Pd3Co3Fe (Imm2); PET-OMat-S (machine-learned potential) (remark: without LO-TO splitting); top zone-centre optical mode 241 cm⁻¹
PtCo8RhNi (Cm); HSE06 (remark: doubtful: it includes the strain energy of another functional's geometry); E_mix (ref. Rh2Co8Pt and Ni2Co8Pt, both C2/m) -13.06 meV/atom
Bi3Te2Se2 (C2/m), bromine atom occupying a selenium lattice site (Br_Se), Br doping level: 25%; LDA; mean density of states in a window of roughly ±0.4 eV centred on EF 0.423 states/eV per atom
SrPd4In (F-43m), neutral Pd-on-Sr antisite, 24-atom cell, from the pure elements; r2SCAN; ΔEf 2.25 eV
Co (Fm-3m), Hf substituting for Co, 12.5% Hf; r2SCAN; mean density of states in a window of roughly ±0.4 eV centred on EF 0.590 states/eV per atom; degree of spin polarisation around EF -64.80 %; total spin magnetic moment of the cell 10.61 Bohr magnetons; maximum local spin moment 2.037 Bohr magnetons
Zn2MgS2Te (Imm2); DD-RSH-CAM; calculated widest band gap in the vicinity of the Fermi level 2.504 eV; calculated energy separation between the highest filled and lowest empty states 2.504 eV
Al2Mg2Se3Te2 (P-3m1), neutral tellurium vacancy (V_Te), 63 atoms per supercell, pure elements as reference; HSE06+D3(BJ) (remark: doubtful: it includes the strain energy of another functional's geometry); ΔEf 3.58 eV
RbHg2F5 (Immm), neutral Li interstitial, 32-atom cell, from the pure elements; r2SCAN; ΔEf -3.16 eV
Zn3Cu2AuHf3(10-10) surface (P-62m), 12.0 Å slab; MACE-MPA-0 (machine-learned potential); γ_surf 1.74 J m-2
Ga3Pt3Sc (R-3), neutral platinum self-interstitial (Pt_i), 28 atoms/cell; PBEsol; mean density of states in a window of roughly ±0.4 eV centred on EF 0.358 states/eV per atom
Ni2CoIr12 (I4/m); vdW-DF-cx; mean density of states in a window of roughly ±0.4 eV centred on EF 1.173 states/eV per atom; degree of spin polarisation around EF -2.23 %; maximum local spin moment 1.230 Bohr magnetons
marcasite-type CoSe2(010) surface, 17.2 Å slab; LDA; work function 5.36 eV